Simulation summary

Crystal	Symmetry	System	Theory	Result
hexagonal MoNi3	P63/mmc	-	rSCAN	N(E) within ~0.2 eV of EF 0.993 states/eV per atom; energy difference ΔE with respect to the I4/mmm phase 36.23 meV atom⁻¹
rhombohedral Ag3Ni3O4	R-3m	-	MN15-L	N(E) within ~0.2 eV of EF 0.592 states/eV per atom; near-EF spin polarization -97.01 %; largest on-site spin moment 1.377 Bohr magnetons
cubic LaRu	Pm-3m	keeping the YRu lattice	PBEsol	N(E) within ~0.2 eV of EF 0.773 states/eV per atom; average Fermi velocity 5.322 10⁵ m/s; intraband plasma frequency ωp (isotropic average) 5.877 eV; ρ0λ averaged over transport directions 8.326 10⁻¹⁶ Ω m²
TaPt	P4/mmm	-	MS2	N(E) within ~0.2 eV of EF 0.535 states/eV per atom; average Fermi velocity 6.382 10⁵ m/s
tetragonal CdSb2	I4122	ε_biax = -0.75% in the (110) plane	SG4	N(E) within ~0.2 eV of EF 0.113 states/eV per atom; E_strained − E_unstrained 1.004 meV atom⁻¹; ⟨σ∥⟩ (tension positive) -0.637 GPa
monoclinic CoNiZr2	P21/m	ε_biax = +0.5% in the (001) plane	optB88-vdW	N(E) within ~0.2 eV of EF 0.842 states/eV per atom
Ni5Pb	R32	-	AM05	N(E) within ~0.2 eV of EF 1.379 states/eV per atom; near-EF spin polarization -19.67 %; largest on-site spin moment 0.149 Bohr magnetons
Hf2WSn3	R-3m	-	r2SCAN	N(E) within ~0.2 eV of EF 0.872 states/eV per atom
monoclinic Cu3NbTaW	Pm	-	r2SCAN	N(E) within ~0.2 eV of EF 0.706 states/eV per atom; intraband plasma frequency ωp (isotropic average) 5.184 eV; ρ0λ averaged over transport directions 9.194 10⁻¹⁶ Ω m²
hexagonal Nb3Ta4	P6/mmm	ε_biax = -2.4% in the (0001) plane	HSE06	N(E) within ~0.2 eV of EF 0.700 states/eV per atom; E_strained − E_unstrained 20.09 meV atom⁻¹; ⟨σ∥⟩ (tension positive) -7.725 GPa
rhombohedral CHf2NZr	R3m	-	vdW-DF-cx	N(E) within ~0.2 eV of EF 0.668 states/eV per atom
YMg2Si2	C2/m	-	HSE06	N(E) within ~0.2 eV of EF 0.343 states/eV per atom
tetragonal Cu2Ti3Zn	P4/mmm	-	AM05	N(E) within ~0.2 eV of EF 1.126 states/eV per atom; near-EF spin polarization -9.82 %; largest on-site spin moment 0.627 Bohr magnetons
rhombohedral NOZr3	R-3	-	HSE06	N(E) within ~0.2 eV of EF 0.372 states/eV per atom
cubic PTi	Fm-3m	keeping the AlP lattice	optB88-vdW	N(E) within ~0.2 eV of EF 0.757 states/eV per atom; average Fermi velocity 4.569 10⁵ m/s
RuPt	P-6m2	-	HISS	N(E) within ~0.2 eV of EF 1.023 states/eV per atom; average Fermi velocity 4.407 10⁵ m/s
tetragonal InSi2Ti3	P4/mmm	-	rSCAN	N(E) within ~0.2 eV of EF 0.584 states/eV per atom
cubic Hf3NTi	Pm-3m	-	r2SCAN	N(E) within ~0.2 eV of EF 0.943 states/eV per atom
tetragonal Al4CuPt2	P4/mmm	-	HSE06	N(E) within ~0.2 eV of EF 0.276 states/eV per atom
rhombohedral Al3FeTiZr	R3m	-	PBEsol	N(E) within ~0.2 eV of EF 1.054 states/eV per atom; near-EF spin polarization -5.03 %; Hill-averaged shear modulus GH 86.25 GPa; Young's modulus E in the Hill approximation 211.1 GPa; single-crystal elastic constant C11 239.1 GPa; single-crystal elastic constant C12 65.07 GPa
Ga2Al2N3Sb	Cmm2	-	PBEsol+SOC	N(E) within ~0.2 eV of EF 0.306 states/eV per atom
orthorhombic GeNi	-	+1.6% biaxial strain in (010), no Poisson relaxation	HSE06	N(E) within ~0.2 eV of EF 0.201 states/eV per atom; E_strained − E_unstrained 6.742 meV atom⁻¹; ⟨σ∥⟩ (tension positive) 4.863 GPa
CSi4	Imm2	-	HSE06	N(E) within ~0.2 eV of EF 0.027 states/eV per atom
Ti3Sn	Cmcm	-	HSE06	N(E) within ~0.2 eV of EF 0.774 states/eV per atom
WRuAg2	Ama2	-	AM05	N(E) within ~0.2 eV of EF 0.528 states/eV per atom
hexagonal InO2SZr4	P-6m2	-	r2SCAN	N(E) within ~0.2 eV of EF 0.513 states/eV per atom
rhombohedral ordered Ge0.375Sn0.625	R3m	-	LDA	N(E) within ~0.2 eV of EF 0.155 states/eV per atom
trigonal CdSe3Sn2	P-3m1	-	PBEsol	N(E) within ~0.2 eV of EF 0.034 states/eV per atom
BaWAs3	C2/m	-	LDA	N(E) within ~0.2 eV of EF 0.416 states/eV per atom
TiIrRuCu	Pmmm	-	r2SCAN	N(E) within ~0.2 eV of EF 0.950 states/eV per atom; average Fermi velocity 3.250 10⁵ m/s; intraband plasma frequency ωp (isotropic average) 5.323 eV; ρ0λ averaged over transport directions 7.853 10⁻¹⁶ Ω m²
tetragonal CoGaNi2	P4/mmm	keeping the PtNi2Ga lattice	HSE06	N(E) within ~0.2 eV of EF 0.344 states/eV per atom; near-EF spin polarization -19.92 %; largest on-site spin moment 2.021 Bohr magnetons
Ti2HfCN2	I4/mmm	-	LDA	N(E) within ~0.2 eV of EF 0.361 states/eV per atom